[r2SCAN meta-GGA] Co1 La12 Ni6 in Im-3: largest site-resolved magnetic moment = 2.03 μ_B, net magnetization = 0.02 T, abs(P(EF)) = 1 %, magnetic energy difference ΔE = E_other − EFM (lowest-energy other order) = 4 meV per magnetic atom
[r2SCAN+U] Cr6 Cu7 Ga1 O14 in R-3 (remark: the magnetic order is undecided): largest site-resolved magnetic moment = 2.44 μ_B, net magnetization = 0.00 T, magnetic energy difference ΔE = E_other − EFM (lowest-energy other order) = -6 meV per magnetic atom